A Zn atom (neighbours O at 1.99, 2.00 and 2.02 Å; H at 1.67 Å; nearest metal Zn at 3.02 Å; 1.67 Å from the defect) at interstitial H (charge -1; as H on metal; nearest metals Zn at 1.7 Å, In at 2.0 Å, Zn at 2.5 Å, In at 3.1 Å and In at 3.3 Å) in amorphous In-Zn oxide (In:Zn = 2:1) was studied in r2SCAN meta-GGA (remark: not checked against measurements; a learned potential made the glass; usually not the lowest form at this charge; includes a lasting rearrangement of the glass; without the cell's charged background, about 0.2 eV higher per unit of positive charge; with the core hole its sign may differ), where its Zn 1s binding energy shift in the initial-state approximation, relative to the Zn mean in the pristine film equals 0.34 eV and its initial-state chemical shift of the Zn 1s XPS binding energy from the same atom's defect-free value equals 0.36 eV.
The Y<sub>Zr</sub>–N<sub>O</sub> complex in monoclinic ZrO<sub>2</sub> (No. 14) (charge +4, at a 3-fold site of O, C1 symmetry, local vibrational mode: the highest of 3, mainly a stretch of O-N) was studied in HSE06 at r2SCAN's lattice (remark: its lab check passed, but had no case like this; the structure may be metastable in r2SCAN), where its harmonic vibrational frequency equals 1464 cm⁻¹.
the reactant complex of the gas-phase protolysis MoO(NH2)Cl3 + NH3 → MoO(NH2)2Cl2 + HCl (singlet) was studied in ωB97X-D3(BJ), where its ΔS(298 K, 1 bar) relative to separated reactants equals -159.2 J/(mol K) and its net charge of the first reactant fragment from Hirshfeld population analysis equals -0.23 e.
SiHBr<sub>2</sub>* → SiHBr* + Br* on the Si-terminated Mo<sub>5</sub>Si<sub>3</sub>(110) surface was studied in r2SCAN+rVV10//rev-vdW-DF2 (remark: not checked against measurements), where its energy of reaction with all species adsorbed separately equals -0.37 eV.
Within r2SCAN with HSE06 band edges, B on As's site in Ga7AlAs8 (F-43m) (an ordered alloy, on the 16e site with 4 Ga neighbours at a mean 2.46 Å, in the growth that favours it most, with chemical potentials relative to the elements of -0.09 eV for B and -0.9 eV for As) (remark: not checked against measurements) is found to have a formation energy at the VBM for charge state 0 of 2.56 eV, a formation energy at the VBM for charge state -2 of 3.03 eV and a formation energy with the Fermi level at midgap of 1.55 eV.
Within G0W0@r2SCAN + r2SCAN+rVV10 relaxation energies, a Rh<sub>Pb</sub> center in galena (PbS) (remark: spin-orbit coupling matters here, and is left out; less sure for a partly filled d or f shell; not converged with the cell's size; not checked against measurements) is found to have a charge-state transition level (+1/0) referenced to the VBM of 0.76 eV.
Within r2SCAN meta-GGA, an O atom (bonded to 1 In and 2 Ga; 1.85 Å from the defect) at an O vacancy (charge +2; the missing O was bonded to 2 Ga and 1 Zn; nearest metals Ga at 1.4 Å, Zn at 2.2 Å, Ga at 2.5 Å, Zn at 2.7 Å and Zn at 2.8 Å) in amorphous phase of In-Ga-Zn-O with 2:1:3 cation stoichiometry (remark: not checked against measurements; a learned potential made the glass; includes a lasting rearrangement of the glass; without the cell's charged background, about 0.2 eV higher per unit of positive charge; with the core hole its sign may differ) is found to have an O 1s binding energy shift in the initial-state approximation, relative to the O mean in the pristine film of 0.21 eV and an initial-state chemical shift of the O 1s XPS binding energy from the same atom's defect-free value of 0.60 eV.
the fifth transition state in the aqueous cleavage of the Si-N bond of Si(NH2)F2-N(SiH3)2 (a cluster model of silicon nitride) by F⁻ with NH4⁺ (3 further explicit waters, etchant at 1 mol/L, its parts already together, associative path; at this point: Si-N breaks) was studied in ωB97M-V/SMD//B3LYP-D4, where its WBI(Si–N_leaving) equals 0.12, its charge of the central Si in Knizia's intrinsic atomic orbital scheme equals 1.97 e and its IAO atomic charge on the departing N atom equals -1.15 e.
interstitial F in the subsurface of Si-terminated PtSi(011) (axes b < a < c, weakest-bound atom of a 10.1 F atoms/nm² adlayer (8 per cell), rest left on the surface, most stable site 2.37–4.73 Å below the surface) was studied in BEEF-vdW on rescaled rev-vdW-DF2 geometries (remark: the same calculation in rev-vdW-DF2 missed its lab check on pure metals; the layer reconstructs the surface, and other reconstructions may be lower; metastable, as a structure with a displaced host atom lies lower; reference state: metastable, as a structure with a displaced host atom lies lower), where its energy with respect to surface-adsorbed F equals 3.78 eV.
the reaction Al(dmap)(CH3)* → Al(dmap)* + CH3* on Al-terminated Ni2Al3(10-11) (dmap: 1-dimethylamino-2-propoxide) was studied in harmonic transition-state theory on rev-vdW-DF2 (remark: this method missed its lab check on barriers), where its log₁₀ of the forward rate constant k<sub>f</sub> (s⁻¹) at 200 °C equals 4.9, its log₁₀ of the forward rate constant k<sub>f</sub> (s⁻¹) at 300 °C equals 6.2, its log₁₀ of the forward rate constant k<sub>f</sub> (s⁻¹) at 400 °C equals 7.1 and its log10 of the reverse reaction rate per site in s⁻¹ at unit coverages and 300 °C equals 5.2.
the reaction Ni(Me-amd)2(g) + 7 CH3CH2OH(g) → Ni(s) + 7 CH2CHOH(g) + 2 N2(g) + 8 CH4(g) (Me-amd: N,N'-dimethylacetamidinate) was studied in ωB97M-V with measured sublimation enthalpies (remark: this method missed its lab check), where its 298 K reaction enthalpy equals 0.40 eV.
The O<sub>i</sub>–P<sub>Si</sub> complex in β-Si<sub>3</sub>N<sub>4</sub> (total spin moment of 0 μB in the +1 charge state and 1 μB in the 0 charge state, with a metastable structure in the 0 charge state) was studied in HSE06 hybrid DFT (remark: the pair isn't bound at some charges; the carrier changes its orbital on the way; from an extrapolated curve; such barriers missed their lab check, and real ones can be far lower), where its classical barrier to electron trapping by the defect in charge state +1, from configuration-coordinate curves equals 0.01 eV.
an As dangling bond (backed by one Al, one Ga and one In) with added Cl near the interface of Al2O3 on As-terminated In0.5Ga0.5As(001) (1.1 Å into the In0.5Ga0.5As from interface 1, the upper As-terminated (001) face of In0.5Ga0.5As against Al2O3) was studied in HSE06 hybrid DFT (remark: one site in one model; shallow levels aren't counted; a lower structure may be missing; the passivant doesn't stay bonded at the defect; the defect moves or rebonds away from this site), where its stable charge state q for E<sub>F</sub> anywhere in the In<sub>0.5</sub>Ga<sub>0.5</sub>As band gap equals 0.00 e.
the reaction SiH4* → SiH3* + H* on Ni/Si-terminated NiSi(111) precovered with 6.9 Cl per nm² (1.16 nm² cell) was studied in rev-vdW-DF2 (remark: this method missed its lab check on clean surfaces' barriers; any barrier to entering the layer is left out), where its TS energy vs. gas-phase reactant equals 0.09 eV.
The C<sub>B</sub>–Be<sub>B</sub> complex in cubic BN (minimum-energy configuration at every charge state) was studied in DD-r2SCAN (remark: the pair may not be bound; not checked against measurements), where its relaxation volume ΔV<sub>rel</sub> of the -2 charge state, Fermi energy at the valence band edge equals 6.6 Å³, its relaxation volume for q = -2, E<sub>F</sub> at the CBM equals 5.4 Å³, its biaxial strain coefficient of the defect formation energy ((001) plane, tensile positive), lowest value over all orientations, charge state -2, Fermi energy at the valence-band edge equals -307 meV/%, its (dE_f/dε_∥)_max over orientations, (001) biaxial strain, tension positive, q = -2, E<sub>F</sub> = E<sub>VBM</sub> equals -204 meV/%, its minimum ∂E<sub>form</sub>/∂ε over orientations, uniaxial tension along [110] with lateral relaxation, charge state -2, Fermi level at E<sub>v</sub> equals -204 meV/% and its upper limit over orientations of the formation energy vs. tensile strain slope, uniaxial stress along [110], charge -2, Fermi energy at the valence band edge equals -24 meV/%.
An O atom (neighbours In at 2.11 Å (which has 5 O), In at 2.12 Å (6 O), In at 2.13 Å (4 O); 2.41 Å from the defect) at an O vacancy (charge +2; the missing O was bonded to 4 In; nearest metals In at 2.4 Å, In at 2.4 Å, In at 2.6 Å, In at 2.7 Å and In at 3.6 Å) in amorphous indium-zinc oxide (5:1 In:Zn) (spectrum broadened by 1 eV, photon energies calibrated using the experimental ZnO peak) was studied in LAK with a full core hole on r2SCAN geometries (remark: not checked against measurements; a learned potential made the glass), where its O K-edge absorption intensity at the top of peak 1 of 3 (as a cross section) equals 0.80 Mb, its O K-edge absorption cross section at the 2nd of 3 peaks equals 0.46 Mb and its O K-edge XANES peak cross-section (peak 3 of 3) equals 0.41 Mb.
an unsupported 6-cation-layer Hf<sub>0.5</sub>Zr<sub>0.5</sub>O<sub>2</sub> (-111) slab cleaved from the monoclinic P21/c phase (Hf and Zr in alternate planes, with 2 H2O taken up on each face, doped with 2 Gd for Hf and 1 O vacancy per 44 Å² cell, dopants in the outermost cation layer at the face with the higher vacuum level before doping) was studied in r2SCAN on r2SCAN+rVV10 geometries (remark: not checked against measurements; sensitive to the arrangement of H), where its doping-induced change in the vacuum-level step (face with the higher undoped vacuum level minus face with the lower) equals -1.52 eV.
The Mg<sub>C</sub>–As<sub>C</sub> complex in diamond (C) (charge 0, spin 1/2, about C3v symmetry, nucleus: C with 4 C at 1.54 to 1.57 Å, 3.4 Å from the atom with the most spin, mean of 3 alike) was studied in PBEsol on HSE06 geometries, where its carbon-13 contact hyperfine coupling equals 10.7 MHz, its ¹³C anisotropic hyperfine parameter b (A∥ = a + 2b) equals 0.65 MHz and its net unpaired spin inside the atomic Voronoi polyhedron equals 0.006 electrons.
Within PBEsol on HSE06 geometries, the Na<sub>i</sub>–Ge<sub>Si</sub> complex in α-quartz SiO<sub>2</sub> (charge 0, spin 1/2, about C1 symmetry, nucleus: Ge with 4 O at 1.82 to 1.91 Å, part of the defect and with the most spin) (remark: this charge is never the stable one; the isotropic part lacks core polarization) is found to have a ⁷³Ge Fermi contact hyperfine interaction of -730 MHz and a b(⁷³Ge) (hyperfine tensor with A∥ = a + 2b) of -11.7 MHz.
adsorbed O<sub>3</sub> on clean GaSb(110) (associative (non-dissociative) adsorption at 0.63 nm⁻²) was studied in ωB97M-V//r2SCAN+rVV10 (remark: the same calculation in r2SCAN+rVV10 missed its lab check; at best metastable, as a reacted form is lower in r2SCAN+rVV10; a bond of the surface opens), where its adsorbate binding energy E<sub>b</sub> (more negative = stronger binding) equals -2.54 eV.
An Ag<sub>Ga</sub> center in hexagonal GaN (charge -1, spin 1/2, about C3v symmetry, nucleus: Ga with 4 N at 1.92 to 1.96 Å, 1.92 Å from the atom with the most spin, mean of 3 alike) was studied in r2SCAN on HSE06 geometries (remark: the isotropic part lacks core polarization; in a test radical the isotropic part was over 25% off the all-electron value), where its ⁶⁹Ga isotropic hyperfine coupling equals -57.4 MHz and its b(⁶⁹Ga) (axial hf term, A∥ = a + 2b) equals 0.86 MHz.
the reaction TaBr5(g) + 4/3 (CH3)2NNH2(g) → TaN(s) + CH3NCH2(g) + 2/3 HCN(g) + 5 HBr(g) was studied in optB88-vdW//rev-vdW-DF2 (remark: this method missed its lab check, putting depositions too far uphill), where its reaction energy without zero-point or thermal corrections equals 3.00 eV, its Δ<sub>r</sub>G at 200 °C, p<sub>i</sub> = 1 bar for every gas equals -0.57 eV, its Δ<sub>r</sub>G at 300 °C, p<sub>i</sub> = 1 bar for every gas equals -1.17 eV and its Δ<sub>r</sub>G at 400 °C, p<sub>i</sub> = 1 bar for every gas equals -1.76 eV.
Within r2SCAN meta-GGA, Hf migration by the vacancy mechanism in Ti2N (P42/mnm) (on Ti's site, paired with a vacancy of Ti, rich limits set by the pure elements or spontaneous vacancies, ignoring other compounds) (remark: this method missed its lab check; diffusion in real samples may be far faster) is found to have a diffusion activation energy at the equilibrium vacancy concentration under Ti-rich conditions of 6.14 eV and a diffusion activation energy at the equilibrium vacancy concentration under N-rich conditions of 3.94 eV.
Within r2SCAN meta-GGA, Ag at the coincidence interface of Cu(111) with Mo(110) (substituting on the most compressed Cu site, one solute atom per 1.11 nm², matched at 10:8 surface cells, rotated by 5.3°, Mo strained by 0.3% and -1.7%) (remark: not checked against measurements; an idealized interface, with no sites tried inside the Mo) is found to have an impurity segregation energy with respect to the substitutional position in bulk Cu (negative = attractive) of -0.01 eV.
The etch step (*Si)GeF3 + *Ge-F → *Si + *Ge + GeF4(g) (GeF4 leaving, with a neighbour's F; once the site has reacted with 2 F2) on Si0.5Ge0.5(100)-(2×1), with one F on each dimer atom (at the Ge that starts bonded to F at 1.70, F at 1.76, F at 1.76, F at 2.27 and Si at 2.37 Å, whose 2.37 Å bond breaks, 1.22 nm² cell) was studied in rev-vdW-DF2//r2SCAN+rVV10 (remark: not checked against measurements; may include the relief of strain in an etched pit; one random arrangement of the alloy), where its ΔE to the adsorbed products, before desorption equals 0.89 eV.
Within HSE06 ΔSCF, an N atom (bonded to 4 Si at 1.84 to 1.88 Å; 1.8 Å from the defect's centre; 2.9 Å into the amorphous Si2N2O from the interface) at a Si dangling bond (backed by two N and one O) (charge +1; 3.6 Å into the amorphous Si2N2O from the interface) in a stack of Si2N2O on Si(001) (remark: atoms' shifts narrowly missed their lab check; one small model of the interface) is found to have a N 1s core-level shift relative to the same atom in the defect-free structure of 2.04 eV.
the elementary step SiH<sub>2</sub>I<sub>2</sub>* → SiHI<sub>2</sub>* + H* on RuSi(110) (CsCl structure, Ru/Si termination) precovered with 7.2 Cl nm⁻² (surface cell area 0.97 nm²) was studied in RPBE//rev-vdW-DF2 (remark: the layer rearranges into a higher form than its reference, and a lower one may exist; the surface itself rearranges), where its activation energy of the reverse reaction from the separately adsorbed products equals 0.90 eV.
Within r2SCAN meta-GGA, the 13 O atoms (those within 4 Å of the defect) at interstitial H (charge -1; as H on metal; nearest metals Ga at 1.6 Å, Zn at 2.1 Å, In at 2.8 Å, Zn at 3.0 Å and Zn at 3.2 Å) in amorphous phase of In-Ga-Zn-O with 1:2:1 cation stoichiometry (remark: not checked against measurements; a learned potential made the glass; usually not the lowest form at this charge; without the cell's charged background, about 0.2 eV higher per unit of positive charge) is found to have an average initial-state O 1s core-level binding energy shift relative to the same atoms in the defect-free structure of -0.19 eV.
Within r2SCAN+rVV10 on rescaled rev-vdW-DF2 geometries, inward diffusion of F at the Si-terminated (021) face of the C49 phase of TiSi<sub>2</sub> (axes a < c < b, the most weakly bound atom of an adsorbed layer of 9.8 F atoms/nm² (8 per cell), with the others left on the surface, from its most stable site up to 2.37 Å deep to that 2.37 to 4.73 Å deep) (remark: not checked against measurements; the real surface would probably be partly covered by its own adatoms; a host atom moved far off its site; metastable, as a structure with a displaced host atom lies lower; the saddle leads to a state with a displaced host atom; not the effective barrier, as the route passes a lower minimum that would trap the atom) is found to have an energy of the saddle point relative to the starting site, without zero-point energy of 0.25 eV.
The ligand transfer F* + Sn(acac)2 → acac* + SnF(acac), which hands acac to a top Hf atom (originally bonded to 6 F) on glassy HfF<sub>4</sub> (1.39 nm² surface cell) was studied in RPBE//r2SCAN+rVV10 (remark: not checked against measurements; one site of one small amorphous model), where its ΔE (separated reactants → separated products) equals -0.76 eV.
Within LC-ωPBE-D3(BJ)/SMD//B3LYP-D4 with no outer waters, the aqueous-phase conversion of [V(H<sub>2</sub>O)<sub>6</sub>]³⁺ to [V(SO<sub>4</sub>)(H<sub>2</sub>O)<sub>5</sub>]⁺ by uptake of SO<sub>4</sub>²⁻ and loss of H<sub>2</sub>O (ligand, in any protonation state: sulfate) (remark: the same calculation in ωB97M-V/SMD missed its lab check; the method's mean absolute error on like measurements is 10.4 log units) is found to have a log10 of the association constant at 25 °C of 18.6.
Within PBEsol on HSE06 geometries, Ti on Hf's site next to interstitial H in HfZrO4 (Pc) (polar orthorhombic phase, Hf and Zr in alternate (001) planes, charge -3, spin 1, about C1 symmetry, nucleus: Ti with 7 O at 2.18 to 2.42 Å, part of the defect and with the most spin) (remark: transition-metal guests' couplings missed their lab check; much of the isotropic part may be the PAW potential's error; the orbital term is left out, and may be large) is found to have an isotropic HFCC of titanium-47 of 28.8 MHz.